First-principles data

Q: What does HSE06 on r2SCAN+rVV10 geometries give for a free-standing (110) film of 6 cation layers cut from polar orthorhombic (Pca21) ZrO2 (polar axis c, bare) (remark: not checked against measurements)?
A: The E_surf (mean of both faces) is 1.51 J/m^2, the excess energy over the monoclinic bulk crystal (space group P21/c) is 648.1 meV per cation, the ΔE_bulk of the parent phase relative to the m-phase (P21/c) is 62.7 meV per cation and the absolute vacuum-level difference between the two surfaces is 0.01 eV.